Simulation summary

DFT (r2SCAN) gives MnCN2 (R-3m) a Mn 3d orbital occupancy per atom of 5.2, a mean energy of the filled manganese 3d states measured from the valence band edge of -2.36 eV, a C 2p orbital occupancy per atom of 1.9, a mean energy of the filled carbon 2p states measured from the valence band edge of -6.33 eV, a N 2p orbital occupancy per atom of 4.1 and a mean energy of the filled nitrogen 2p states measured from the valence band edge of -5.16 eV. DFT (r2SCAN) predicts that CeRu2Si2 (I4/mmm) has a Ce 5d orbital occupancy per atom of 2.2, a centroid of the occupied Ce 5d PDOS (E_F = 0) of -2.73 eV, a Ce 4f orbital occupancy per atom of 1.1, a centroid of the occupied Ce 4f PDOS (E_F = 0) of -0.54 eV, a Ru 4d orbital occupancy per atom of 7.5 and a centroid of the occupied Ru 4d PDOS (E_F = 0) of -2.51 eV. r2SCAN+U predicts that elpasolite Cs2NaCeF6 has a Cs 5p orbital occupancy per atom of 5.9, a mean energy of the filled cesium 5p states measured from the valence band edge of -9.17 eV, a Ce 5d orbital occupancy per atom of 1.0, a mean energy of the filled cerium 5d states measured from the valence band edge of -6.01 eV, a Ce 4f orbital occupancy per atom of 1.2 and a mean energy of the filled cerium 4f states measured from the valence band edge of -0.54 eV. DFT (r2SCAN) gives GdYSe2F2 (P4mm) a Gd 5d orbital occupancy per atom of 1.4, a mean energy of the filled gadolinium 5d states measured from the valence band edge of -3.35 eV, a Gd 4f orbital occupancy per atom of 7.1, a mean energy of the filled gadolinium 4f states measured from the valence band edge of -4.83 eV, an Y 4d orbital occupancy per atom of 1.4 and a mean energy of the filled yttrium 4d states measured from the valence band edge of -3.37 eV.